{"formula": "interstitial H near the interface of Al2O3 on Al0.25Ga0.75N(0001)", "case": "5.0 Å into the Al0.25Ga0.75N from interface 2, the N face, (000-1), of Al0.25Ga0.75N against Al2O3, bonded to 1 Ga + 1 N at charge +1, bonded to 1 Al + 2 Ga at charge -1", "xc": "TASK", "remark": "one site in one model; the same calculation in HSE06 missed its lab check", "transition level above valence band of Al0.25Ga0.75N (+1/-1) [eV]": 2.43}
{"formula": "interstitial H near the interface of Si3N4 on the polar faces of Al0.25Ga0.75N", "case": "1.2 Å into the Al0.25Ga0.75N from interface 1, the metal face, (0001), of Al0.25Ga0.75N against Si3N4, bonded to 1 N at charge +1, bonded to 2 Al + 1 Ga at charge -1", "xc": "HSE", "remark": "one site in one model; its depth differs with its charge; this method missed its lab check", "transition level above valence band of Al0.25Ga0.75N (+1/-1) [eV]": 3.03, "transition level below conduction band of Al0.25Ga0.75N (+1/-1) [eV]": 0.69, "transition level above valence band of amorphous Si3N4 (+1/-1) [eV]": 2.28, "transition level below conduction band of amorphous Si3N4 (+1/-1) [eV]": 2.16}